| compound | space group | case | experiment | functional | result |
|---|---|---|---|---|---|
| rhombohedral Tl4V2O7 | R-3m | - | - | r2SCAN+rVV10, averaged at 300 K | mean hole mass 0.57 mₑ |
| beta-FeP4 | - | - | - | r2SCAN | electronic permittivity 16.77; lowest optical vibration 120 cm⁻¹; highest vibration at Γ, with the longitudinal shift 534 cm⁻¹; largest principal refractive index 4.15; mean Born charge of Fe -5.52 e |
| orthorhombic AlAsSe3 | Cmc2_1 | - | - | r2SCAN | electronic permittivity by r2SCAN 10.23 |
| tetragonal LiPN2 | I-42d | temperature: 300, doping: 19 | - | r2SCAN's bands with HSE06's correction to the gap (without spin-orbit coupling) | theoretical band gap of the bands used, negative for an overlap 5.14 eV |
| YPt5 | P6/mmm | - | - | r2SCAN | volume 18.2 Å³ per atom |
| tetragonal Hg2SiTe4 | I-4 | - | - | HSE06 | net moment 0.00 μB per atom |
| Pd2AgSn | Fm-3m | - | - | r2SCAN | width of the hyperbolic range of photon energy 0.00 eV; least plasma energy over polarisations 7.66 eV; contrast of the reflectance between polarisations at 633 nm 0 points; ratio of the second-greatest to the greatest of the three principal plasma energies 1 |
| orthorhombic Ca2MgAl2 | Immm | - | - | r2SCAN | share of sunlight that a flat surface absorbs 33 %; plasmonic quality −ε1/ε2 at 532 nm 0.96; reflectance at 532 nm 64 %; transmittance of daylight through a film 10 nm thick 42 %; contrast of the reflectance between polarisations at 532 nm 43 points |
| rhombohedral CuCrSe2 | R3m | - | - | r2SCAN | theoretical least direct gap 0.93 eV |
| rhombohedral Au4Sn5 | R3m | wavelength: 633, thickness: 10 | - | PBEsol, for the best-conducting or the mean polarisation | energy of the lowest plasmon for the best-conducting or the mean polarisation 12.67 eV |
| cubic La4Si3 | I-43d | - | - | PBEsol, harmonic | lowest optical phonon at Γ (negative if imaginary) by PBEsol 63 cm⁻¹; highest phonon at Γ without the LO shift by PBEsol 243 cm⁻¹; lowest phonon among the waves that double the cell (negative if imaginary) by PBEsol 45 cm⁻¹; most imaginary phonon (negative, or 0 if there is none) by PBEsol 0 cm⁻¹; top of the phonon spectrum by PBEsol 255 cm⁻¹; mean phonon frequency by PBEsol 138 cm⁻¹ |
| monoclinic Hg3ZrTe2Br6 | P2_1/c | - | - | r2SCAN+rVV10 | volume 32.9 Å³ per atom |
| monoclinic Li13(PNO3)(PO4)3 | Pm | - | - | HSE06 | theoretical least direct gap 5.65 eV |
| NaLiZnBr4 | Pc | - | - | r2SCAN, of the electrons alone, at long wavelengths | birefringence 0.018; refractive index 1.663 |
| orthorhombic Ca5MgP4 | Pnma | - | - | r2SCAN+rVV10 | energy of formation -1.29 eV per atom |
| cubic Tl3(SO4)F | P-43m | - | - | r2SCAN+rVV10 | density 7.14 g/cm³; energy above competing phases 43 meV/atom; cohesive energy 3.96 eV/atom |
| tetragonal LiScO2 | I4_1/amd | - | - | an optimally tuned hybrid | theoretical band gap 6.68 eV |
| rhombohedral CaMgTi2O6 | R3 | - | - | HSE06 | theoretical least direct gap 5.28 eV |
| Hf3CON | Imm2 | - | - | PBE | net moment 0.00 μB per atom |
| triclinic Si5B2O13 | P1 | - | - | r2SCAN+rVV10 | net moment 0.00 μB per atom |
| trigonal K2Tl2V2O7 | P-3m1 | - | - | r2SCAN | energy of formation -2.19 eV per atom |
| hexagonal As2Kr | P6_3/mmc | - | - | r2SCAN+D4 | density 4.08 g/cm³; energy above competing phases 36 meV/atom |
| rock-salt CrS | - | - | CrS (C2/c): ordered moment = 3.4 μB (for Cr, 77 K) | r2SCAN | largest atomic moment 3.46 μB; magnetisation 0.00 T; size of the spin polarisation at Fermi level 0.0 %; lead of parallel spins over the best other order -72 meV per magnetic atom |
| Li3RaHg2 | P6/mmm | - | - | r2SCAN | density 6.90 g/cm³; energy above competing phases 29 meV/atom; cohesive energy 1.52 eV/atom; states at Fermi level 0.41 per eV per atom |